DFT results

an unsupported (101) nanosheet comprising 6 cationic layers of t-Hf₀.₅Zr₀.₅O₂ (P42/nmc) (indexed on a 3.6 × 3.6 × 5.2 Å cell, Hf and Zr in alternate planes, bare, doped with 1 N for O and 1 F for O per 45 Å² cell, dopants in the outermost cation layer) was studied in r2SCAN+rVV10 (remark: this method missed its lab check; the doped film is only metastable; the doped film is only metastable with the dopants in the middle), where its segregation energy relative to dopants at the film center (negative when segregation is favored) equals -0.875 eV per N.